Calculated properties

BEEF-vdW on rev-vdW-DF2 geometries predicts that an ordered monolayer of the carboxylic acid C7H6O2 (R-COOH → RCOO* + ½ H2, R = phenyl) on pristine (111) facet of Al (4.84 molecules per square nanometre, with 2 in the computational cell) (remark: not checked against measurements) has a work function of the surface without the monolayer of 4.28 eV.
BEEF-vdW on rev-vdW-DF2 geometries gives an ordered monolayer of the amine C10H6F17N (R-NH2 → RNH2*, R = 1H,1H,2H,2H-perfluorodecyl) on pristine (110) facet of Cu (3.19 molecules per square nanometre, with 2 in the computational cell) (remark: not checked against measurements) a work function of the surface without the monolayer of 4.66 eV.